r²SCAN run on Al8SbAs7 (#216), Rh replacing Al, ordered alloy, 16e site, 3 As + 1 Sb neighbours at a mean 2.49 Å (remark: the spin is unsure) finished: unpaired electrons (charge +2) = 0.0, unpaired electrons (charge +1) = 1, unpaired electrons (charge -1) = 1, local moment on the Rh atom (charge +1, in its PAW sphere) = 0.44 μB, local moment on the Rh atom (charge -1, in its PAW sphere) = 0.51 μB
PBEsol ΔSCF on r2SCAN geometries run on m-ZrO2, complex of Ti replacing Zr and interstitial O, charge 0, atom: Ti with 7 O at 1.88 to 2.35 Å, part of the defect (remark: such values missed their lab check, which had only other elements) finished: core-level Ti 2p binding-energy shift (relative to Ti on Zr's site at charge 0) = 0.01 eV